Calculated properties

Formula, Case, Method, Ground-state Bader charge of Cu [e], "Final-state Bader charge of Cu, including the core-hole charge [e]"
bare Cu(100) surface, "surface Cu atom (bonded to 8 Cu, and to O of the adsorbate; 0.1 Å above the adsorbate-free surface's top heavy atom) beside intact adsorbed H2O, adsorbate coverage of 0.99 per nm²", r2SCAN on r2SCAN+rVV10 geometries, 0.16, 0.65